DFT results

Compound & Case & Theory & Remark & Result \\
\hline
surface-fluorinated monoclinic HfO$_2$(001) bearing 7.6 bridging fluorine atoms per square nanometer & surface Hf atom (bonded to 4 O and 2 F, and to F of the adsorbate; 0.9 Å below the adsorbate-free surface's top heavy atom) beside intact adsorbed SiF4, coverage 0.95 per nm² & PBEsol ΔSCF on r2SCAN+rVV10 geometries & its lab check passed, but had no case like this; one of several forms of this termination; the surface is metastable, as it has a lower form; its calibration, in a metal, may not carry over; at best metastable, as a reacted form is lower; less sure for a transition metal in a compound & BE(Hf 4f7/2) relative to E$_{vac}$ of the surface prior to adsorption (single-line experimental calibration) 22.54 eV \\
adsorbate-free Ru (0001) facet & Hf atom (bonded to O and 7 C, and to 3 Ru of the surface) of intact adsorbed Hf(MeCp)2Me(OMe), coverage 0.63 per nm² & RPBE ΔSCF on r2SCAN+rVV10 geometries & its lab check passed, but had no case like this; partly dissociated, with a bond stretched by over 18%; its calibration, in a metal, may not carry over; at best metastable, as a reacted form is lower; less sure for a transition metal in a compound & Hf 4f7/2 core-level binding energy relative to E$_F$ (calibrated against one experimental peak) 15.39 eV \\
amorphous SiO$_2$ bearing 2.1 trimethylsiloxy (OSiMe3) groups and 2.1 OH per nm² & Hf atom (in C4H13HfO4; bonded to 4 O, and to 2 O of the surface) of reacted Hf(OMe)4 (turned into C4H13HfO4 (with H from the slab, on O)), coverage 0.69 per nm² & r2SCAN ΔSCF on r2SCAN+rVV10 geometries & its lab check passed, but had no case like this; one small patch, and a learned potential made the glass; the surface is metastable, as it has a lower form; its calibration, in a metal, may not carry over; other products may be lower; less sure for a transition metal in a compound & BE(Hf 4f7/2) relative to E$_{vac}$ of the surface prior to adsorption (single-line experimental calibration) 20.79 eV \\
(0001) surface of β-Si$_3$N$_4$ with NH$_2$ and NH coverages of 6.0 and 6.0 nm⁻² & Hf atom (in a molecule with no bond to the surface; bonded to 4 O) of intact adsorbed Hf(OtBu)4, coverage 0.67 per nm² & PBEsol ΔSCF on r2SCAN+rVV10 geometries & its lab check passed, but had no case like this; its calibration, in a metal, may not carry over; less sure for a transition metal in a compound & BE(Hf 4f7/2) relative to E$_{vac}$ of the surface prior to adsorption (single-line experimental calibration) 20.39 eV \\